## Zr3PdHg4 (I4/mmm, #139)
r2SCAN results
remark: doubtful: the cell and its end members may not have kept one structure
energy of mixing ΔE_mix (reference states: ZrHg and PdHg, both in space group P4/mmm): 48.68 meV per atom